{"formula": "tetragonal Pb2HfNbO6", "sg": "I4mm", "xc": "MACE-MPA-0 (machine-learned potential)", "elastic constant C44 [GPa]": 20.02, "Poisson's ratio (Hill average)": 0.361, "longitudinal speed of sound in a polycrystal [km/s]": 4.174, "transverse speed of sound in a polycrystal [km/s]": 1.945, "elastic Debye temperature [K]": 267.7}